Calculated properties

- zinc-blende AlAs (F-43m), vacancy of As, in its lowest form at each charge: HSE (remark: it may have changed its form; not checked against measurements) CTL (+3/+1) from the valence band edge at -1% strain, [110] uniaxial loading, most favourable orientation 0.232 eV